{"formula": "intermetallic YScZn₂Sn₂", "sg": "P6₃/mmc", "xc": "DFT (r2SCAN)", "DOS at the Fermi level [per eV per atom]": 0.16}